HISS gives a sheet of ZrSn3S7Se (Pm) (2 layers) a m$_{e}$* of 0.34 m₀.
r2SCAN predicts that the Ga$_{6}$Mg$_{2}$Ba(100) surface (#71) (thickness t = 8.6 Å) (remark: doubtful) has an electronic density of states near the Fermi level (within about 0.2 eV) of 0.321 states/eV per atom.
LDA gives a film, in (100) orientation, of InP (ca. 14 Å thick, outermost phosphorus exchanged for arsenic) a CBM depth below vacuum of 4.3 eV.
HISS gives the Al$_{3}$ZnSc$_{3}$Si$_{2}$(10-10) surface (#189) (thickness t = 5.8 Å) an electronic density of states near the Fermi level (within about 0.2 eV) of 0.282 states/eV per atom.
r2SCAN predicts that Ga$_{2}$CuPdCa (#119) has an electronic density of states near the Fermi level (within about 0.2 eV) of 0.421 states/eV per atom.
TASK predicts that VRbCsF$_{2}$Br$_{4}$ (#119) has a net magnetic moment μ of 0.1 μ_B/atom.
PBEsol predicts that the (100) surface of IrRh3 (I4/mmm) (7.6 Å film) has an electronic density of states near the Fermi level (within about 0.2 eV) of 1.812 states/eV per atom.
vdW-DF-cx gives MnNiSe2S2 (Cm) an electronic density of states near the Fermi level (within about 0.4 eV) of 0.500 states/eV per atom, a spin polarization near the Fermi level of -17.41 % and a largest local spin magnetic moment μ$_{spin}$ of 2.538 μB.
HSE06 gives Mo$_{4}$V$_{6}$Ti$_{3}$Hf (#8) a theoretical band gap E$_{g}$ of 0.0 eV.
PBEsol predicts that Al$_{\mathrm{Ge}}$ (site 1 of 3) in GeSiCSn (#8) (1 out of 6) has an energy of substitution of 0.8 eV.
HSE06 gives the (001) surface of Mo (Pm-3n) (10.6 Å film) a theoretical band gap E$_{g}$ of 0.0 eV. As measured, bulk Mo (Im-3m) has a band gap of 0 eV (a metal, no gap).
PBEsol gives Al$_{4}$GaInSb$_{2}$As$_{4}$ (#8) a m$_{e}$* of 0.05 m₀.
r2SCANh predicts that Al$_{15}$In$_{8}$GeP$_{24}$ (#146) has a theoretical largest energy gap near the Fermi level of 1.444 eV, a theoretical electronic gap between occupied and empty levels of 0.519 eV and a largest local spin magnetic moment μ$_{spin}$ of 0.155 μB.
r2SCAN gives Mo$_{3}$Ta$_{4}$ (#139) an electronic density of states near the Fermi level (within about 0.4 eV) of 0.866 states/eV per atom.
HSE06 gives GeO$_{2}$ (#87) a theoretical largest energy gap near the Fermi level of 4.972 eV and a theoretical electronic gap between occupied and empty levels of 4.972 eV. In experiments on GeO2 (amorphous), the optical gap is 5.63 eV.
PBEsol predicts that Pb$_{3}$Zr$_{5}$O (#193) has an electronic density of states near the Fermi level (within about 0.4 eV) of 0.551 states/eV per atom.
r2SCAN gives N substituting for C (next to 2 Hf and 4 Zr) in Hf5Zr2C7 (I4/mmm) (7.14% N) an electronic density of states near the Fermi level (within about 0.4 eV) of 0.125 states/eV per atom.
HSE06 predicts that Ta$_{\mathrm{Pb}}$ in rock salt PbSe (#225) (1 out of 16) (remark: doubtful: it includes the strain energy of another functional's geometry) has an energy of substitution of 2.5 eV.
r2SCAN gives ScRhAu2 (I-4m2) an electronic density of states near the Fermi level (within about 0.4 eV) of 0.427 states/eV per atom.
r2SCAN+rVV10 predicts that ScZn$_{2}$Mg$_{10}$ (#2) (distant dopant pair) has an electronic density of states near the Fermi level (within about 0.4 eV) of 0.383 states/eV per atom and a defect–defect interaction energy (negative if attractive) of -0.076 eV.
PBEsol predicts that Cd substituting for In (14-fold site) in ZrTiPd2Cu2In2 (P-4m2) (1 in 8) has an energy of substitution of 0.5 eV.
r2SCAN+rVV10 gives the PbBrI(110) surface (#62) (thickness t = 10.0 Å) a CBM depth below vacuum of 3.3 eV.
HSE06 predicts that the Al$_{2}$GaInP$_{4}$(100) surface (#121) (thickness t = 11.1 Å) has a CBM depth below vacuum of 3.9 eV.
HSE06 predicts that Ta$_{2}$AlScO$_{8}$ (#65) has a cell volume per atom of 11 A^3/atom.
HSEsol predicts that CoMoVTi (#99) has an electronic density of states near the Fermi level (within about 0.4 eV) of 0.532 states/eV per atom.
r2SCAN gives Mg$_{\mathrm{Zn}}$ (site 2 of 2) in Zn$_{2}$HgCdTe$_{4}$ (#160) (1 out of 8) a theoretical largest energy gap near the Fermi level of 0.689 eV and a theoretical electronic gap between occupied and empty levels of 0.689 eV.
r2SCAN+D3(BJ) gives LiH$_{3}$O$_{2}$ (#12) a formation enthalpy of -1.4 eV per atom. Measurements on it find a formation enthalpy of -788 kJ/mol, or -1.36 eV/atom.
r2SCAN predicts that C substituting for N (next to 3 Hf and 3 Sc) in Sc2HfN3 (P-3m1) (1 in 12) has an electronic density of states near the Fermi level (within about 0.4 eV) of 0.154 states/eV per atom.
r2SCAN predicts that the Cu$_{2}$NiRh(010) surface (#12) (thickness t = 7.7 Å) has an electronic density of states near the Fermi level (within about 0.2 eV) of 0.913 states/eV per atom, a spin polarization near the Fermi level of -53.35 % and a largest local spin magnetic moment μ$_{spin}$ of 0.967 μB.
rev-vdW-DF2 gives HfZrCl8 (P2) a formation enthalpy of -2.0 eV per atom.
HSE06 predicts that vanadium at the Ti position (site 1 of 4) in Pt$_{4}$Ti$_{4}$Ge$_{3}$Si (#160) (1 out of 12) (remark: doubtful) has a theoretical largest energy gap near the Fermi level of 1.118 eV.
r2SCAN gives VTaB$_{3}$ (#63) a formation enthalpy of -0.8 eV per atom.